First-principles data

gaseous Ti(NMe2)(OH)⁻ (doublet, anion of: (dimethylamido)(hydroxo)titanium) was studied in ωB97X-D3(BJ), where its Ti Hirshfeld charge equals -0.22 e, its Hirshfeld charge of the dimethylamido group equals -0.45 e, its Hirshfeld charge on the OH ligand equals -0.33 e, its Hirshfeld N$_{α}$ − N$_{β}$ for the Ti atom equals 1.05, its Hirshfeld spin density on the NMe2 ligand equals -0.04 and its spin population (Hirshfeld) of the hydroxido ligand equals -0.01.
Within ωB97X-D3(BJ), gaseous TiF(NMe2)⁻ (doublet, anion of: (dimethylamido)fluorotitanium) is found to have a Ti Hirshfeld charge of -0.21 e, a F Hirshfeld charge of -0.37 e, a Hirshfeld charge of the dimethylamido group of -0.42 e, a Hirshfeld N$_{α}$ − N$_{β}$ for the Ti atom of 1.03, a Hirshfeld N$_{α}$ − N$_{β}$ for the F atom of 0.00 and a Hirshfeld spin density on the NMe2 ligand of -0.03.
gaseous TiH(NHMe)3⁻ (doublet, anion of: hydridotris(methylamido)titanium) was studied in ωB97X-D3(BJ), where its Ti Hirshfeld charge equals 0.28 e, its Hirshfeld (stockholder) charge of the terminal H directly attached to the central Ti equals -0.27 e, its least positive Hirshfeld charge on one methylamido ligand equals -0.34 e, its most positive Hirshfeld charge on one methylamido ligand equals -0.32 e, its Hirshfeld N$_{α}$ − N$_{β}$ for the Ti atom equals 0.91 and its Hirshfeld atomic spin population of the lone hydrogen atom on the central titanium equals 0.01.
Within ωB97X-D3(BJ), gaseous Ti(SiH3)(OMe)3⁻ (doublet, anion of: trimethoxo(silyl)titanium) is found to have a Ti Hirshfeld charge of 0.40 e, a q$_{Hirshfeld}$(SiH3) of -0.40 e, an algebraically smallest sum of Hirshfeld atomic charges over one CH₃O ligand of -0.36 e, a maximum Hirshfeld group charge q(OMe) of an individual methoxo ligand of -0.32 e, a Hirshfeld N$_{α}$ − N$_{β}$ for the Ti atom of 0.89 and a Hirshfeld spin population of the silyl group of 0.04.
gaseous TiCl3 (name: titanium trichloride) was studied in ωB97X-D3(BJ), where its Ti Hirshfeld charge equals 0.49 e, its Hirshfeld charge on each Cl atom equals -0.16 e, its Hirshfeld N$_{α}$ − N$_{β}$ for the Ti atom equals 1.00 and its Hirshfeld N$_{α}$ − N$_{β}$ for each Cl atom equals 0.00.
Within ωB97X-D3(BJ), gaseous TiCpF⁺ (doublet, cation of: (cyclopentadienyl)fluorotitanium) is found to have a Ti Hirshfeld charge of 0.89 e, a Cp ligand charge (Hirshfeld) of 0.33 e, a F Hirshfeld charge of -0.22 e, a Hirshfeld N$_{α}$ − N$_{β}$ for the Ti atom of 0.97, a cyclopentadienyl ligand spin population from Hirshfeld analysis of 0.04 and a Hirshfeld N$_{α}$ − N$_{β}$ for the F atom of -0.01.
gaseous TiCl⁺ (triplet, cation of: titanium monochloride) was studied in ωB97X-D3(BJ), where its Ti Hirshfeld charge equals 1.11 e, its Cl Hirshfeld charge equals -0.11 e, its Hirshfeld N$_{α}$ − N$_{β}$ for the Ti atom equals 1.96 and its Hirshfeld N$_{α}$ − N$_{β}$ for the Cl atom equals 0.04.
Within ωB97X-D3(BJ), gaseous TiCl2(OtBu)⁻ (triplet, anion of: (tert-butoxo)dichlorotitanium) is found to have a Ti Hirshfeld charge of 0.18 e, a Hirshfeld charge on each Cl atom of -0.42 e, a Hirshfeld partial charge of the tert-butoxo ligand of -0.34 e, a Hirshfeld N$_{α}$ − N$_{β}$ for the Ti atom of 1.87, a Hirshfeld N$_{α}$ − N$_{β}$ for each Cl atom of 0.05 and a net spin population on the t-butoxy moiety from Hirshfeld partitioning of 0.03.
gaseous TiCpCl3⁻ (doublet, anion of: trichloro(cyclopentadienyl)titanium) was studied in ωB97X-D3(BJ), where its Ti Hirshfeld charge equals 0.25 e, its Cp ligand charge (Hirshfeld) equals -0.22 e, its Hirshfeld charge on each Cl atom equals -0.34 e, its Hirshfeld N$_{α}$ − N$_{β}$ for the Ti atom equals 0.86, its cyclopentadienyl ligand spin population from Hirshfeld analysis equals 0.04 and its Hirshfeld N$_{α}$ − N$_{β}$ for each Cl atom equals 0.03.
Within ωB97X-D3(BJ), gaseous Ti(NHMe)4⁻ (doublet, anion of: tetrakis(methylamido)titanium) is found to have a Ti Hirshfeld charge of 0.39 e, a Hirshfeld charge on each methylamido ligand of -0.35 e, a Hirshfeld N$_{α}$ − N$_{β}$ for the Ti atom of 0.88 and a Hirshfeld spin population on each methylamido ligand of 0.03.
gaseous TiCl(OMe)3⁻ (doublet, anion of: chlorotrimethoxotitanium) was studied in ωB97X-D3(BJ), where its Ti Hirshfeld charge equals 0.45 e, its Cl Hirshfeld charge equals -0.39 e, its algebraically smallest sum of Hirshfeld atomic charges over one CH₃O ligand equals -0.38 e, its maximum Hirshfeld group charge q(OMe) of an individual methoxo ligand equals -0.33 e, its Hirshfeld N$_{α}$ − N$_{β}$ for the Ti atom equals 0.90 and its Hirshfeld N$_{α}$ − N$_{β}$ for the Cl atom equals 0.04.
gaseous Ti(C5Me5) (name: (pentamethylcyclopentadienyl)titanium) was studied in ωB97X-D3(BJ) (remark: a ground state's spin is unsure), where its Ti Hirshfeld charge equals 0.05 e, its Hirshfeld charge on the pentamethylcyclopentadienyl ligand equals -0.05 e, its Hirshfeld N$_{α}$ − N$_{β}$ for the Ti atom equals 2.79 and its Hirshfeld spin population on the pentamethylcyclopentadienyl ligand equals 0.21.
gaseous TiF(OH)2 (name: fluorodihydroxotitanium) was studied in ωB97X-D3(BJ), where its Ti Hirshfeld charge equals 0.66 e, its F Hirshfeld charge equals -0.28 e, its Hirshfeld charge per hydroxo ligand equals -0.19 e, its Hirshfeld N$_{α}$ − N$_{β}$ for the Ti atom equals 0.98, its Hirshfeld N$_{α}$ − N$_{β}$ for the F atom equals 0.00 and its sum of the O and H Hirshfeld spin populations in each hydroxo ligand equals 0.01.
Within ωB97X-D3(BJ), gaseous Ti(OEt)4⁻ (doublet, anion of: tetraethoxotitanium) is found to have a Ti Hirshfeld charge of 0.48 e, a least positive Hirshfeld charge on one ethoxo ligand of -0.39 e, a most positive Hirshfeld charge on one ethoxo ligand of -0.36 e, a Hirshfeld N$_{α}$ − N$_{β}$ for the Ti atom of 0.89, a lowest Hirshfeld spin population on one ethoxo ligand of 0.02 and a highest Hirshfeld spin population on one ethoxo ligand of 0.04.
gaseous Ti(SH)2⁻ (doublet, anion of: bis(sulfanyl)titanium) was studied in ωB97X-D3(BJ) (remark: a ground state's spin is unsure), where its Ti Hirshfeld charge equals -0.20 e, its net charge on each mercapto group from Hirshfeld population analysis equals -0.40 e, its Hirshfeld N$_{α}$ − N$_{β}$ for the Ti atom equals 1.02 and its Hirshfeld spin population on each sulfanyl ligand equals -0.01.
Within ωB97X-D3(BJ), gaseous Ti(OMe)⁺ (triplet, cation of: methoxotitanium) is found to have a Ti Hirshfeld charge of 1.02 e, a Hirshfeld partial charge on the methoxido ligand of -0.02 e, a Hirshfeld N$_{α}$ − N$_{β}$ for the Ti atom of 2.00 and a methoxido ligand spin population from Hirshfeld analysis of 0.00.
Within ωB97X-D3(BJ), gaseous TiF2Cl2 (name: dichlorodifluorotitanium) is found to have a Ti Hirshfeld charge of 0.63 e, a Hirshfeld charge on each F atom of -0.20 e and a Hirshfeld charge on each Cl atom of -0.12 e.
Within ωB97X-D3(BJ), gaseous Ti(NH2)⁺ (triplet, cation of: amidotitanium) is found to have a Ti Hirshfeld charge of 1.08 e, a stockholder (Hirshfeld) charge on the amido ligand of -0.08 e, a Hirshfeld N$_{α}$ − N$_{β}$ for the Ti atom of 1.99 and a Hirshfeld spin on NH2 of 0.01.
gaseous TiCp(OH)2⁺ (singlet, cation of: (cyclopentadienyl)dihydroxotitanium) was studied in ωB97X-D3(BJ), where its Ti Hirshfeld charge equals 0.76 e, its Cp ligand charge (Hirshfeld) equals 0.38 e and its Hirshfeld charge per hydroxo ligand equals -0.07 e.
Within ωB97X-D3(BJ), gaseous TiF4(NHMe2) (name: (dimethylamine)tetrafluorotitanium) is found to have a Ti Hirshfeld charge of 0.69 e, a Hirshfeld charge on each F atom of -0.24 e and a Hirshfeld charge on the dimethylamine ligand of 0.27 e.
gaseous TiCl3(OSiH3) (name: trichloro(siloxo)titanium) was studied in ωB97X-D3(BJ), where its Ti Hirshfeld charge equals 0.51 e, its Hirshfeld charge on each Cl atom equals -0.14 e and its Hirshfeld charge on the siloxo ligand equals -0.10 e.
gaseous Ti(NMe2)2(OH)⁺ (singlet, cation of: bis(dimethylamido)(hydroxo)titanium) was studied in ωB97X-D3(BJ), where its Ti Hirshfeld charge equals 0.81 e, its minimum Hirshfeld charge of any NMe2 ligand equals 0.13 e, its maximum dimethylamido ligand charge (Hirshfeld) equals 0.16 e and its Hirshfeld charge on the OH ligand equals -0.11 e.
gaseous TiCpBr (name: bromo(cyclopentadienyl)titanium) was studied in ωB97X-D3(BJ), where its Ti Hirshfeld charge equals 0.36 e, its Cp ligand charge (Hirshfeld) equals -0.07 e, its Br Hirshfeld charge equals -0.28 e, its Hirshfeld N$_{α}$ − N$_{β}$ for the Ti atom equals 1.81, its cyclopentadienyl ligand spin population from Hirshfeld analysis equals 0.17 and its Hirshfeld N$_{α}$ − N$_{β}$ for the Br atom equals 0.03.